First-principles data

We ran r²SCAN on rhombohedral Rh2AuSi4 (R-3m) and found that its absorption of a small sphere in water (400 to 700 nm) is 18 μm²/μm³ and its absorption of a small sphere in water (700 to 1350 nm) is 7.7 μm²/μm³. When Li4FeTaO6 (C2) is calculated with r2SCAN+U, the electrons per atom (filled shells, Fe 3d) is 5.7, the band centre from the valence band top (filled shells, Fe 3d) is -5.57 eV, the electrons per atom (filled shells, Ta 5d) is 2.4, the band centre from the valence band top (filled shells, Ta 5d) is -4.11 eV, the electrons per atom (filled shells, O 2p) is 5.1 and the band centre from the valence band top (filled shells, O 2p) is -2.52 eV. When TbAl3(BO3)4 (R32) is calculated with r²SCAN, the electrons per atom (filled shells, Tb 5d) is 1.1, the band centre from the valence band top (filled shells, Tb 5d) is -3.14 eV, the electrons per atom (filled shells, Al 3p) is 0.7, the band centre from the valence band top (filled shells, Al 3p) is -4.48 eV, the electrons per atom (filled shells, B 2p) is 1.0 and the band centre from the valence band top (filled shells, B 2p) is -4.72 eV. When tetragonal Mg3Au2Zn (P4/mmm) is calculated with r²SCAN, the reflectance (450 nm) is 86 %, the reflectance (550 nm) is 89 %, the reflectance (633 nm) is 89 % and the reflectance (650 nm) is 89 %. We ran r²SCAN on orthorhombic Mn2Rh3In (Cmmm) and found that its electrons per atom (filled shells, Mn 3d) is 5.4, its band centre from the Fermi level (filled shells, Mn 3d) is -2.68 eV, its electrons per atom (filled shells, Rh 4d) is 8.5, its band centre from the Fermi level (filled shells, Rh 4d) is -2.38 eV, its electrons per atom (filled shells, In 5s) is 1.1 and its band centre from the Fermi level (filled shells, In 5s) is -6.66 eV. When triclinic C9H17NO2 (P-1) is calculated with r2SCAN+rVV10, the distance to the next valence band is 0.07 eV. When tetragonal Ni2RhPd (P4/mmm) is calculated with r²SCAN, the elastic constant (C11) is 353 GPa, the elastic constant (C12) is 113 GPa, the elastic constant (C13) is 174 GPa, the elastic constant (C33) is 283 GPa, the elastic constant (C44) is 126 GPa and the elastic constant (C66) is 69.5 GPa. When rhombohedral Cu3ScSe3 (R-3) is calculated with r²SCAN, the mean Bader charge (Cu) is 0.39 e, the mean Bader charge (Sc) is 1.74 e and the mean Bader charge (Se) is -0.97 e. When monoclinic La4B3C4 (P2/m) is calculated with r²SCAN, the colour CIELAB (L*) is 61, the colour CIELAB (a*) is 1, the colour CIELAB (b*) is 3 and the colour CIELAB (C*) is 3. We ran r²SCAN on tetragonal ScFeCo2C (P4/mmm) and found that its absorption of a small sphere in water (400 to 700 nm) is 12 μm²/μm³ and its absorption of a small sphere in water (700 to 1350 nm) is 5.0 μm²/μm³. When hexagonal ScZrN (P-6m2) is calculated with r²SCAN (remark: metallic, and in good metals electrons carry most of the heat), the electronic thermal conductivity by Wiedemann Franz at 300 K is 15 W/(m K), the bulk over shear modulus is 1.84, the longitudinal sound speed is 6.41 km/s, the transverse sound speed is 3.60 km/s, the mean sound speed is 4.01 km/s, the Debye temperature is 474 K and the minimum lattice thermal conductivity is 1.2 W/(m K). When monoclinic SrLa5N6 (C2/m) is calculated with r²SCAN (remark: metallic, and in good metals electrons carry most of the heat), the bulk over shear modulus is 3.45, the longitudinal sound speed is 4.91 km/s, the transverse sound speed is 2.24 km/s, the mean sound speed is 2.53 km/s, the Debye temperature is 285 K and the minimum lattice thermal conductivity is 0.75 W/(m K). When orthorhombic Y3ScSi2 (Immm) is calculated with r²SCAN, the site moments (Sc) is 0.22 μB and the site moments (Si) is -0.04 μB. We ran r2SCAN+rVV10 on monoclinic BaCaBr4 (P2/c) and found that its distance to the next valence band is 0.00 eV. We ran r²SCAN on monoclinic LaNb3O9 (C2/m) and found that its energy above hull is 26 meV/atom, its cohesive energy is 6.87 eV/atom and its density is 5.07 g/cm³. We ran r²SCAN on KCu3P3O8F6 (C2/c) and found that its magnetic moment is 0.14 μB/atom. We ran r2SCAN+rVV10 on orthorhombic Co2TaTe2 (Pnma) and found that its states at the Fermi level per eV per atom of its element (Co 3d) is 0.33, its states at the Fermi level per eV per atom of its element (Ta 5d) is 0.28, its states at the Fermi level per eV per atom of its element (Te 5s) is 0.008 and its states at the Fermi level per eV per atom of its element (Te 5p) is 0.22. When RbCoCl3 (P63/mmc) is calculated with r2SCAN+U+rVV10 shifted to the HSE06 gap, the onset of direct absorption at 1 per μm is 4.42 eV, the calculated onset above band gap is 0.12 eV, the onset of direct absorption at 10 per μm is 5.26 eV, the direct absorption at 589 nm is 0.00 per μm and the efficiency of an ideal solar cell 0.5 μm thick by direct absorption is 0.0 %. When Rb2GdTbS4 (P-3m1) is calculated with r2SCAN+rVV10 shifted to the HSE06 gap, the refractive index at 589 nm (across c) is 2.31 and the refractive index at 589 nm (along c) is 2.19. We ran HSE on monoclinic Na2CuFeO4 (P2/m) and found that its sizes of the largest moments within atomic spheres (Fe) is 4.05 μB, its sizes of the largest moments within atomic spheres (Cu) is 1.05 μB and its sizes of the largest moments within atomic spheres (O) is 0.42 μB. We ran r²SCAN on tetragonal Ta4CoGe (P4/mcc) and found that its states at the Fermi level per eV per atom of its element (Ta 5d) is 0.67, its states at the Fermi level per eV per atom of its element (Co 3d) is 0.50, its states at the Fermi level per eV per atom of its element (Ge 4s) is 0.013 and its states at the Fermi level per eV per atom of its element (Ge 4p) is 0.049. When Y2SeS2 (Immm) is calculated with HSE, the calculated band gap is 2.68 eV. We ran r2SCAN+rVV10 on rhombohedral Ag3TeS3I (R3m) and found that its formation energy is -0.11 eV/atom. We ran r2SCAN+rVV10 on triclinic C16H8F3NS3 (P-1) and found that its calculated band gap is 1.74 eV.